Simulation summary

Within CCSD(T)//ωB97X-D3(BJ), gaseous GaMeF2 (name: difluoro(methyl)gallium) (remark: not checked against measurements) is found to have an adiabatic ionization energy of 11.17 eV, an adiabatic electron affinity of 0.80 eV and an anion vertical detachment energy of 1.96 eV.
An O atom (bonded to 1 In, 1 Ga and 1 Zn; 2.86 Å from the defect) at interstitial H (charge -1; as H on metal; nearest metals Ga at 1.6 Å, In at 2.2 Å, Zn at 3.5 Å, Zn at 3.8 Å and In at 4.0 Å) in amorphous InGaZnO4 of low density (4.75 g/cm³) was studied in LAK on r2SCAN geometries (remark: such values missed their lab check; a learned potential made the glass; usually not the lowest form at this charge), where its quadrupole coupling C_Q of ¹⁷O equals 4.53 MHz.
H at an interstitial site in amorphous In-Ga-Zn oxide (In:Ga:Zn = 2:1:1 at. ratio) (171-atom model no. 8, E_F = E_CBM, chemical potential from ½H2) was studied in HSE06 (remark: a learned potential made the glass; not checked against measurements), where its formation energy at the most stable site (charge +1) equals -1.45 eV and its formation energy at the most stable site (charge -1, counting only the hydride at -1) equals 0.88 eV.
Within PBE0-D3(BJ), the gas-phase reaction W(OH)6 → W(OH)5 + OH is found to have a W-O distance to the leaving ligand in the reactant of 1.937 Å, a total Wiberg-Mayer bond order to the leaving ligand of 0.82, a relaxed force constant of the bond that breaks of 312 N/m, a Bader charge on the leaving ligand in the reactant of -0.58 e and an electronic dissociation energy to unrelaxed fragments of 449 kJ/mol.
Within harmonic transition-state theory on rev-vdW-DF2, the elementary step C2H5* + * → CH3* + CH2* on Ru(10-11) (remark: this method missed its lab check on barriers) is found to have a log10 of the forward rate constant in s⁻¹ (200 °C) of 4.0, a log10 of the forward rate constant in s⁻¹ (300 °C) of 5.6, a log10 of the forward rate constant in s⁻¹ (400 °C) of 6.8 and a log10 of the backward rate constant in s⁻¹ (300 °C, per site at unit coverages) of -0.2.
Within LAK on r2SCAN geometries, an O atom (bonded to 1 In and 3 Zn; 3.06 Å from the defect) at interstitial H (charge +1; as a hydroxyl; nearest metals Zn at 2.5 Å, Zn at 2.6 Å, Zn at 2.6 Å, Zn at 2.7 Å and Zn at 2.7 Å) in a-InZnO (In:Zn = 1:1) (remark: such values missed their lab check; a learned potential made the glass; the structure isn't a minimum in HSE06; includes a lasting rearrangement of the glass) is found to have a quadrupole coupling C_Q of ¹⁷O of 1.80 MHz.
Within r2SCAN+rVV10, W(NtBu)2(NMe2)2 adsorbed on bare bixbyite In2O3(111) (molecular adsorption, coverage 0.56 nm⁻²) (remark: not checked against measurements) is found to have an adsorption energy (negative if bound) of -2.73 eV.
Within rev-vdW-DF2, an ordered monolayer of the thiol C2H6S (R-SH → RS* + H*, R = ethyl, H* on a surface anion) on pristine m-HfO2(001) (molecules packed at 3.79 per nm², 1 to a cell) is found to have a mean number of bonds to the surface of 2 per molecule and a mean bond length from the molecule's S to the surface's Hf of 2.79 Å.
an isolated pair of neutral He and Ru atoms (lowest electronic state found, classical scattering by the repulsive part of the potential, Ru striking He at rest, by laboratory energy) was studied in scalar-relativistic r2SCAN (remark: not checked against measurements), where its nuclear stopping cross section (at 2625 eV) equals 294 eV Å², its nuclear stopping cross section (at 7875 eV) equals 459 eV Å², its nuclear stopping cross section (at 26251 eV) equals 637 eV Å² and its nuclear stopping cross section (at 78753 eV) equals 675 eV Å².
The reaction MoCl5 → MoCl4* + Cl* at a full inhibitor layer of aniline (bound by aniline → C6H6N* + H*; 2.7 per nm²), less one molecule per cell, on bare NiSi(010), in the setting Pnma, whose b is the shortest axis (1.13 nm² cell, gas at 10 Pa) was studied in transition-state theory on r2SCAN+rVV10 (remark: not checked against measurements; an upper limit; the slab has a lower form; with estimated vibrations), where its log10 of the reaction probability per collision (400 °C) equals 0.0.
MoCl5 adsorbed on a full inhibitor layer of bis(dimethylamino)dimethylsilane (bound by SiMe2(NMe2)2 + H* → SiC4H12N* + C2H7N; 2.0 per nm²), less one molecule per cell, on amorphous TiO2 film surface with an areal OH density of 4.1/nm² (in-plane cell area 1.46 nm²) was studied in r2SCAN+rVV10 (remark: not checked against measurements; one patch of a glass that a learned potential made), where its molecular adsorption energy (negative if bound) equals -1.54 eV.
Within LAK + Landauer transport, the asymmetric 45.0° grain boundary (4 -4 1)/(-1 -14 10) (Σ99) in fluorite CoSi2 (remark: the same calculation in r2SCAN missed its lab check on pure metals' clean boundaries) is found to have a specific resistance of 2.34 fΩ m², a mean electron reflection probability (incident from the (4 -4 1) grain) of 65.1 %, a mean electron reflection probability (incident from the (-1 -14 10) grain) of 64.9 % and a Landauer conductance per area of 0.2777 ×10¹⁵ S/m².
Interstitial Pt in diamond cubic Si in Fd-3m (charge +1, spin 1/2, about C2h symmetry, nucleus: Pt with 6 Si at 2.38 to 2.43 Å, part of the defect, 2.38 Å from the atom with the most spin) was studied in HSE06 (remark: transition-metal guests' couplings missed their lab check; probably depends on the cell's size; the orbital term is left out, and may be large), where its axial ¹⁹⁵Pt hyperfine coupling b (A∥ = a + 2b) equals -32.0 MHz.
the second transition state in the aqueous cleavage of the Si-Si bond of SiH2-Si on an edge of a ten-atom cage cut from silicon and capped with H, as on a (100) face (a cluster model of silicon) by OH⁻ (3 further explicit waters, etchant at 1 mol/L, associative path; at this point: Si-Si breaks) was studied in B3LYP-D4/C-PCM, where its Si-Si distance (bond to the leaving group) equals 2.504 Å and its magnitude of the imaginary frequency equals 79 cm-1.
Within r2SCAN, interstitial C in 3C-SiC in F-43m (in its lowest form at each charge) (remark: not checked against measurements) is found to have a relaxation volume (charge +2, Fermi level at the valence band top) of 11.5 Å³, a relaxation volume (charge +2, Fermi level at the conduction band bottom) of 10.6 Å³, a slope of the formation energy with tensile biaxial strain in the (001) plane (charge +2, Fermi level at the valence band top, minimum over orientations) of -257 meV/%, a slope of the formation energy with tensile biaxial strain in the (001) plane (charge +2, Fermi level at the valence band top, maximum over orientations) of -144 meV/%, a slope of the formation energy with tensile strain under uniaxial stress along [110] (charge +2, Fermi level at the valence band top, minimum over orientations) of -136 meV/% and a slope of the formation energy with tensile strain under uniaxial stress along [110] (charge +2, Fermi level at the valence band top, maximum over orientations) of -77 meV/%.
Within LAK on r2SCAN geometries, a Zn atom (bonded to 4 O at 1.95 to 2.04 Å) in In-Ga-Zn oxide (amorphous, 3:1:2 metal atomic ratio) (non-defective cell, melt-quench realization 5) (remark: such values missed their lab check; a learned potential made the glass) is found to have a quadrupole coupling C_Q of ⁶⁷Zn of 13.6 MHz.